First-principles data

compound, case, method, remark, result
low-density a-InGaZnO4 (ρ = 4.75 g/cm³), "Zn atom (bonded to 4 O; 3.50 Å from the defect) at interstitial H (charge -1; as a hydroxyl; nearest metals Zn at 2.6 Å, Zn at 2.6 Å, In at 2.7 Å, Ga at 2.8 Å and Ga at 3.1 Å)", DFT-r2SCAN, "such values missed their lab check; a learned potential made the glass; metals trap two of the electrons, and in HSE06 such forms are almost never as stable as charge +1", quadrupole coupling C_Q of ⁶⁷Zn 25.2 MHz; field-gradient asymmetry η 0.58
"amorphous mixed oxide of indium, gallium and zinc in the atomic proportions 3:2:1", "Zn atom (neighbours O at 1.86, 1.93 and 1.95 Å; nearest metal Ga at 2.91 Å; 2.83 Å from the defect) at an O vacancy (charge +2; the missing O was bonded to 2 In and 1 Zn; nearest metals In at 2.3 Å, In at 2.6 Å, Zn at 2.8 Å, Ga at 2.9 Å and Ga at 3.4 Å)", DFT-r2SCAN, such values missed their lab check; a learned potential made the glass, quadrupole coupling C_Q of ⁶⁷Zn 44.9 MHz; field-gradient asymmetry η 0.46
amorphous In-Zn oxide (In:Zn = 1:3), "Zn atom (bonded to 4 O; 3.56 Å from the defect) at an O vacancy (charge +2; the missing O was bonded to 1 In and 3 Zn; nearest metals In at 2.1 Å, Zn at 2.3 Å, Zn at 2.7 Å, Zn at 3.1 Å and Zn at 3.2 Å)", DFT-r2SCAN, such values missed their lab check; a learned potential made the glass, quadrupole coupling C_Q of ⁶⁷Zn 10.9 MHz; field-gradient asymmetry η 0.81
"amorphous mixed oxide of indium, gallium and zinc in the atomic proportions 5:1:6", "Zn atom (bonded to 4 O; 3.76 Å from the defect) at interstitial H (charge -1; as H on metal; nearest metals Zn at 1.7 Å, Zn at 1.7 Å, Ga at 2.8 Å, Zn at 3.0 Å and In at 3.1 Å)", HSE06 on r2SCAN geometries, such values missed their lab check; a learned potential made the glass; usually not the lowest form at this charge, quadrupole coupling C_Q of ⁶⁷Zn 26.2 MHz
non-crystalline Ga-Zn oxide of metal composition Ga:Zn = 1:1, "Zn atom (bonded to 5 O at 1.94 to 2.39 Å), defect-free, quenched sample 1", r2SCAN with semicore states, such values missed their lab check; a learned potential made the glass, quadrupole coupling C_Q of ⁶⁷Zn -10.5 MHz
"amorphous mixed oxide of indium, gallium and zinc in the atomic proportions 1:1:4", "Zn atom (bonded to 5 O; 3.96 Å from the defect) at an O vacancy holding one H (charge -1; as H on metal; the missing O was bonded to 1 In and 3 Zn; nearest metals Zn at 1.6 Å, Zn at 1.8 Å, In at 2.0 Å, Zn at 2.1 Å and Zn at 3.5 Å)", DFT-r2SCAN, "such values missed their lab check; a learned potential made the glass; it may ionize in a larger cell; metals trap two of the electrons, and in HSE06 such forms are almost never as stable as charge +1", quadrupole coupling C_Q of ⁶⁷Zn 27.8 MHz; field-gradient asymmetry η 0.55
"amorphous mixed oxide of indium, gallium and zinc in the atomic proportions 1:3:6", "Zn atom (bonded to 4 O; to 5 O without the defect; 2.47 Å from the defect) at an O vacancy holding one H (charge +1; as H on metal; the missing O was bonded to 2 Ga and 2 Zn; nearest metals Ga at 1.9 Å, Zn at 2.1 Å, Zn at 2.5 Å, Ga at 3.0 Å and Zn at 3.1 Å)", DFT-r2SCAN, such values missed their lab check; a learned potential made the glass, quadrupole coupling C_Q of ⁶⁷Zn 41.4 MHz; field-gradient asymmetry η 0.16
non-crystalline In-Zn oxide of metal composition In:Zn = 1:1, "Zn atom (bonded to 3 O; to 4 O without the defect; 1.66 Å from the defect) at an O vacancy (charge 0; the missing O was bonded to 2 In and 1 Zn; nearest metals Zn at 1.7 Å, In at 1.7 Å, In at 2.1 Å, In at 3.2 Å and In at 3.4 Å)", HSE06 on r2SCAN geometries, such values missed their lab check; a learned potential made the glass, quadrupole coupling C_Q of ⁶⁷Zn -19.7 MHz
"amorphous mixed oxide of indium, gallium and zinc in the atomic proportions 1:1:2", "Zn atom (bonded to 4 O at 1.93 to 1.97 Å), defect-free, quenched sample 5", HSE06 on r2SCAN geometries, such values missed their lab check; a learned potential made the glass, quadrupole coupling C_Q of ⁶⁷Zn -10.2 MHz
non-crystalline Ga-Zn oxide of metal composition Ga:Zn = 1:5, "Zn atom (bonded to 4 O; to 5 O without the defect; 4.00 Å from the defect) at interstitial H (charge -1; as H on metal; nearest metals Zn at 1.6 Å, Zn at 1.7 Å, Zn at 3.2 Å, Zn at 3.2 Å and Zn at 3.2 Å)", DFT-r2SCAN, "such values missed their lab check; a learned potential made the glass; usually not the lowest form at this charge; the sign means little, as η is near 1", quadrupole coupling C_Q of ⁶⁷Zn -41.3 MHz; field-gradient asymmetry η 0.95
"amorphous mixed oxide of indium, gallium and zinc in the atomic proportions 3:1:2", "Zn atom (bonded to 4 O at 1.94 to 2.03 Å), defect-free, quenched sample 3", r2SCAN with semicore states, such values missed their lab check; a learned potential made the glass, quadrupole coupling C_Q of ⁶⁷Zn 21.7 MHz
"amorphous mixed oxide of indium, gallium and zinc in the atomic proportions 2:1:1", "Zn atom (bonded to 4 O at 1.92 to 2.03 Å), defect-free, quenched sample 5", r2SCAN with semicore states, such values missed their lab check; a learned potential made the glass, quadrupole coupling C_Q of ⁶⁷Zn -10.9 MHz
non-crystalline Ga-Zn oxide of metal composition Ga:Zn = 1:2, "Zn atom (bonded to 4 O at 1.87 to 2.00 Å), defect-free, quenched sample 2", DFT-r2SCAN, such values missed their lab check; a learned potential made the glass, quadrupole coupling C_Q of ⁶⁷Zn -16.9 MHz; field-gradient asymmetry η 0.25
non-crystalline In-Zn oxide of metal composition In:Zn = 1:5, "Zn atom (bonded to 4 O at 1.92 to 1.98 Å), defect-free, quenched sample 1", DFT-r2SCAN, such values missed their lab check; a learned potential made the glass, quadrupole coupling C_Q of ⁶⁷Zn 16.9 MHz; field-gradient asymmetry η 0.71